Simulation summary

1. hexagonal Mn2Fe9Co in P-6m2, hexagonal: PBEsol (remark: not the ground state) DOS within ~0.4 eV of EF 1.292 states/eV per atom, near-EF spin polarization 3.66 %, modulus of rigidity (Hill average) 185.3 GPa, Young's modulus E in the Hill approximation 458.4 GPa, single-crystal elastic constant C11 545.5 GPa, single-crystal elastic constant C12 184.6 GPa